DFT results

DFT-r2SCAN predicts that an O atom (bonded to 2 In, 1 Ga and 1 Zn; 3.50 Å from the defect) at an O vacancy (charge +2; the missing O was bonded to 1 In, 1 Ga and 1 Zn; nearest metals Ga at 2.2 Å, In at 2.5 Å, Zn at 2.6 Å, In at 3.1 Å and Ga at 3.5 Å) in amorphous indium gallium zinc oxide with an atomic ratio of In:Ga:Zn = 3:2:1 (remark: not checked against measurements; a learned potential made the glass; without the cell's charged background, about 0.2 eV higher per unit of positive charge; with the core hole its sign may differ) has an initial-state O 1s binding energy relative to the average for oxygen in the defect-free film of 0.53 eV and an initial-state O 1s core-level binding energy shift relative to the same atom in the defect-free structure of 0.00 eV.
DFT-r2SCAN predicts that an O atom (bonded to 4 In; 3.09 Å from the defect) at an O vacancy holding two H (charge 0; as two H on metals; the missing O was bonded to 2 In and 1 Ga; nearest metals In at 1.8 Å, Ga at 2.0 Å, In at 2.9 Å, Zn at 3.1 Å and In at 3.3 Å) in amorphous indium gallium zinc oxide with an atomic ratio of In:Ga:Zn = 3:1:1 (remark: not checked against measurements; a learned potential made the glass; includes a lasting rearrangement of the glass; with the core hole its sign may differ) has an initial-state O 1s binding energy relative to the average for oxygen in the defect-free film of 1.07 eV and an initial-state O 1s core-level binding energy shift relative to the same atom in the defect-free structure of 0.37 eV.
DFT-r2SCAN predicts that an O atom (bonded to 3 Ga; 3.33 Å from the defect) at interstitial H (charge +1; as a hydroxyl; nearest metals Ga at 2.3 Å, Ga at 2.7 Å, In at 2.7 Å, Ga at 2.8 Å and Ga at 2.9 Å) in indium gallium oxide (amorphous, 1 In per 2 Ga) (remark: not checked against measurements; a learned potential made the glass; includes a lasting rearrangement of the glass; without the cell's charged background, about 0.2 eV higher per unit of positive charge; with the core hole its sign may differ) has an initial-state O 1s binding energy relative to the average for oxygen in the defect-free film of -0.36 eV and an initial-state O 1s core-level binding energy shift relative to the same atom in the defect-free structure of -0.14 eV.
DFT-r2SCAN predicts that an O atom (bonded to 2 In and 2 Zn; to 1 In and 2 Zn without the defect; 3.02 Å from the defect) at interstitial H (charge -1; as a hydroxyl; nearest metals In at 2.2 Å, In at 2.5 Å, Zn at 2.5 Å, In at 2.9 Å and Zn at 3.2 Å) in indium zinc oxide (amorphous, 2 In per 1 Zn) (remark: not checked against measurements; a learned potential made the glass; it may ionize in a larger cell; metals trap two of the electrons, and in HSE06 such forms are almost never as stable as charge +1; without the cell's charged background, about 0.2 eV higher per unit of positive charge; with the core hole its sign may differ) has an initial-state O 1s binding energy relative to the average for oxygen in the defect-free film of 0.30 eV and an initial-state O 1s core-level binding energy shift relative to the same atom in the defect-free structure of 0.28 eV.